First-principles data

WCp adsorbed on W(110) / rev-vdW-DF2 / shortest bond between an W atom of the adsorbate and an W atom of the surface: 2.52 angstrom / max. W-C bond length (adsorbate): 2.44 angstrom / length of the longest C-C bond within the adsorbed species: 1.43 angstrom